{"compound": "face-centred cubic rhodium (111) with a thin melt-quenched Rh2O3 cap layer", "system": "layer of 45 atoms per nm², mean of 2 samples, 100 Å² surface cell", "method": "r2SCAN", "remark": "a learned potential made the layer", "mean Rh-O bond length between added atoms and the substrate [Å]": 2.02, "mean Rh-Rh bond length between added atoms and the substrate [Å]": 2.94}
{"compound": "fcc Rh(111) with an O coverage of 4.0 atoms/nm², randomly deposited and annealed", "system": "mean of 2 samples, 100 Å² surface cell", "method": "r2SCAN", "mean Rh-O bond length between added atoms and the substrate [Å]": 1.98}
{"compound": "MnP-type RhSi(010) with 7.8 O atoms per nm², deposited at random and annealed", "system": "mean of 2 samples, 142 Å² surface cell", "method": "r2SCAN", "mean Rh-O bond length between added atoms and the substrate [Å]": 2.10, "mean Si-O bond length between added atoms and the substrate [Å]": 1.65}